Calculated properties

With rev-vdW-DF2, we obtain for Ti(N(CH3)2)Cl adsorbed on Si-terminated C54-TiSi2(111) a shortest Ti-Si distance (adsorbate Ti, surface Si) of 2.56 Å, a shortest Ti-Ti bond length at the adsorbate/surface interface of 2.82 Å, a shortest N-Si distance (adsorbate N, surface Si) of 1.85 Å, a r(Ti–N) within the adsorbate of 2.21 Å, a r(C–N) within the adsorbate of 1.48 Å and a r(Ti–Cl) within the adsorbate of 2.26 Å.